Within PBE, a sheet of CoBiSbTe4 is found to have a calculated VBM–CBM gap of 0.00 eV. rhombohedral BiScO3 (space group R3c) was studied in HSE06, where its calculated VBM–CBM gap equals 4.22 eV.